{"formula": "CH3CH2I* decomposition to C2H5* + I* over Rh(111) in the presence of coadsorbed ethylcyclopentadienyl (EtCp) at 1.9 nm⁻²", "case": "1.57 nm² cell", "xc": "optB88-vdW//rev-vdW-DF2", "remark": "the same calculation in rev-vdW-DF2 missed its lab check on clean surfaces' barriers; any barrier to entering the layer is left out", "ETS relative to the gas-phase reactant [eV]": -0.81}
{"formula": "Ge(001)-(2×1) with no spectator adsorbates around the reaction site", "case": "reaction CH3* + H* → CH4(g) (recombinative desorption) at facing atoms of two dimer rows (Ge-CH3 and Ge-H), 2.56 nm² cell", "xc": "rev-vdW-DF2//r²SCAN+rVV10", "remark": "not checked against measurements", "reaction energy to the separated products [eV]": 0.20, "reaction energy ΔE before by-product desorption, products adsorbed [eV]": 0.05, "desorption energy E_des (gaseous product) [eV]": 0.14}
{"formula": "gallium phosphide (GaP)", "case": "(O_P–S_P) defect complex, charge +1, spin 1/2, about Cs symmetry, nucleus: Ga with 4 P at 2.35 to 2.36 Å, 3.93 Å from the atom with the most spin, mean of 2 alike", "xc": "DD-PBE0 on HSE06 geometries", "remark": "this charge is never the stable one", "local spin population from Voronoi analysis [electrons]": 0.022}
{"formula": "α-cristobalite SiO2(101) surface with 4.9 single silanols/nm²", "case": "etch step (*O)2TiF2 + HF(g) + H2O(g) → (*O)TiF3 + *OH + H2O(g) (HF breaking the Ti-O back bond, with H2O as the proton's relay; once the site has reacted with 1 HF; Ti in place of the reacting Si atom; the site also has a dative bond to *OH), 1.63 nm² cell", "xc": "rev-vdW-DF2//r²SCAN+rVV10", "remark": "not checked against measurements; the path runs on past a lower adduct", "reaction energy from separated reactants to separated products [eV]": -0.39, "ΔE (separated reactants → adsorbed products) [eV]": -0.83, "desorption energy E_des of the volatile product [eV]": 0.45}